Simulation summary

r2SCAN+D3(BJ) run on P₂S₃ (P2₁/c, monoclinic) finished: formation enthalpy = -0.3 eV/atom; vs experiment: P2S3 (phase not stated): formation enthalpy -80 kJ/mol